DFT results

Calculations on an isolated slab with 6 metal-atom layers built from bulk ferroelectric Pca21 HfO2 in the (100) orientation (c as the polar axis, adsorbate-free 1×2 supercell of area 51 Å² containing 2 Gd_Hf and 1 V_O, dopants in the first cation layer from the surface) with PBEsol on r2SCAN+rVV10 geometries (remark: the same calculation in r2SCAN+rVV10 missed its lab check; the doped film is only metastable; the doped film is only metastable with the dopants in the middle) yield an E_seg relative to the slab center (negative favors segregation) of -0.678 eV per Gd.